Calculated properties

La₆PtSe₅(010) (C2/m), 12.8 Å thick layer by PBEsol -> surface energy 1.0 J/m2
LaFeSi2 (Cmcm), (001) surface, 10.0 Å film by rVV10 (remark: doubtful: it includes the strain energy of another functional's geometry) -> surface energy 1.6 J/m2